formula & symmetry & system & method & remark & result \\
\hline
ordered GaP0.125As0.875 & Fmm2, no. 42 & neutral antisite gallium on the arsenic sublattice (site 2 of 3), 32-atom cell, from the pure elements & optPBE-vdW & doubtful: it includes the strain energy of another functional's geometry & defect formation enthalpy ΔHf 1.66 eV \\
ordered CaSnSe0.5S1.5 & I4/mmm, no. 139 & - & DFT (r2SCAN) & - & elastic Debye temperature θD 320.9 K \\
BiSc5 (010) surface & Cmmm, no. 65 & 20.9 Å film & HISS & - & calculated energy band gap 0.00 eV \\
La8P3NS3 & R-3m, no. 166 & tellurium substitutional on phosphorus, 1 in 6 & HSE12 & - & density of states within about 0.4 eV of the Fermi energy 0.501 states/eV per atom \\
PdPtTe2Se2 & P2_1/c, no. 14 & chlorine substitutional on tellurium, 1 in 8 & hybrid DFT (HSE06) & - & calculated energy gap between occupied and unoccupied states 0.000 eV \\
ZnVSrF6 & P312, no. 149 & - & r2SCAN+rVV10 & - & effective mass of electrons 0.58 mₑ \\
rhombohedral molybdenum diboride & - & chlorine substitutional on boron (site 2 of 2), 1 in 16 & r2SCAN+SOC & doubtful: it includes the strain energy of another functional's geometry & substitution energy E_sub 9.28 eV \\
ordered Mg0.25Zn0.75O & P2_1/m, no. 11 & neutral oxygen monovacancy (next to 2 Mg and 4 Zn), 32-atom cell & DFT (r2SCAN) & - & average outward movement of the atoms coordinating the defect site -0.052 Å; maximum displacement of a host atom from its unrelaxed position 0.357 Å \\
Ta4W5 & I4/mmm & V substituting for W (next to 8 W), 1 in 15 & hybrid DFT (HSE06) & - & density of states within about 0.4 eV of the Fermi energy 0.635 states/eV per atom \\
BeTl2GeTe4 & I-42m & (001) surface, 13.1 Å film & hybrid DFT (HSE06) & - & mean nearest-neighbor separation 2.737 Å; film thickness measured between the outermost atomic centers 13.44 Å; minimum distance between any two atoms 2.406 Å \\
Ga5Al3As8 & R3m & - & PBEsol+D3 & - & calculated widest band gap in the vicinity of the Fermi level 0.752 eV; calculated energy gap between occupied and unoccupied states 0.752 eV \\
Sn3CdPb3Te7 & P1, no. 1 & neutral antisite tellurium on the lead sublattice (site 2 of 3), 28-atom cell & r2SCAN-L & - & calculated widest band gap in the vicinity of the Fermi level 0.318 eV; calculated energy gap between occupied and unoccupied states 0.318 eV \\
titanium orthosilicate & I4_1md, no. 109 & - & DFT (r2SCAN) & - & effective mass of electrons 2.23 mₑ \\
VTi3C2P2 & P3m1, no. 156 & - & hybrid DFT (HSE06) & - & density of states within about 0.2 eV of the Fermi energy 0.318 states/eV per atom \\
AgCsTeS3 (001) surface & P2_1/c, no. 14 & 12.2 Å film & HISS+SOC & - & ionisation energy 4.99 eV \\
Sn2Ca6O (111) surface & Fm-3m, no. 225 & 22.5 Å film & DFT (r2SCAN) & - & surface energy σ 0.94 J/m^2 \\
GeSi4 & I-4m2 & - & DFT (r2SCAN) & - & cell parameter a 3.878 Å; lattice constant c 27.41 Å \\
AlHf2C MAX phase (11-20) surface & P6_3/mmc, no. 194 & 6.5 Å film & HSE12 & - & density of states within about 0.2 eV of the Fermi energy 0.395 states/eV per atom \\
CaRbCsCl4 (100) surface & I4mm, no. 107 & 8.0 Å film & DFT (r2SCAN) & - & electron affinity 0.96 eV \\
BiAgSr (11-20) surface & R-3m, no. 166 & 10.0 Å film & SevenNet-0 (machine-learned potential) & - & surface energy σ 0.44 J/m^2 \\
PdPtCo3 (11-20) surface & R3m, no. 160 & 9.2 Å film & optPBE-vdW & - & density of states within about 0.2 eV of the Fermi energy 1.113 states/eV per atom; spin polarization near the Fermi level -67.97 %; largest local spin magnetic moment μ_spin 1.990 μ_B \\
MnPt2Cu6 & C2/m & (100) surface, 10.5 Å film & DFT-LDA & not the ground state & workfunction 4.50 eV \\
TaMoSi & Ima2 & (010) surface, 6.0 Å film & hybrid DFT (HSE06) & - & density of states within about 0.2 eV of the Fermi energy 0.450 states/eV per atom \\
Si8CGe7 & Pm, no. 6 & gallium substitutional on silicon (site 3 of 8), 1 in 16 & r2SCAN+D3(BJ) & - & density of states within about 0.4 eV of the Fermi energy 0.127 states/eV per atom \\
InCdLiTe2Se & P1, no. 1 & - & DFT (PBEsol) & - & elastic Debye temperature θD 164.7 K \\
GaNi4Pt4 (100) surface & I4/mmm, no. 139 & 7.8 Å film & DFT (r2SCAN) & doubtful & net spin moment 0.42 μB/atom \\
1T-hafnium ditelluride & - & antimony substitutional on tellurium, 1 in 18 & HSE06+D3(BJ) & - & density of states within about 0.4 eV of the Fermi energy 0.173 states/eV per atom \\
AlNb2HfC2 & P6_3/mmc, no. 194 & chromium substitutional on niobium, 8.33% Cr & DFT (r2SCAN) & - & cell parameter a 3.162 Å; lattice constant c 19.11 Å; average nearest-neighbor distance at the 3-coordinate dopant site 2.117 Å; relative change in volume per atom -0.740 % \\
MoTa4 & R-3m, no. 166 & - & hybrid DFT (HSE06) & doubtful: it includes the strain energy of another functional's geometry & formation energy from the elements -0.09 eV/atom \\
MoTiHf2N2 (010) surface & Amm2, no. 38 & 11.2 Å film & TM & - & workfunction 3.85 eV \\
K2TeBr4I2 & I4/m, no. 87 & neutral potassium monovacancy, 36-atom cell, from the pure elements & DFT-LDA & doubtful: it includes the strain energy of another functional's geometry & defect formation enthalpy ΔHf 4.74 eV \\
ordered Ba0.5Ca0.5HfO3 & Imm2, no. 44 & neutral oxygen monovacancy (site 2 of 3), 30-atom cell & N12-SX & - & calculated widest band gap in the vicinity of the Fermi level 3.396 eV; calculated energy gap between occupied and unoccupied states 1.767 eV \\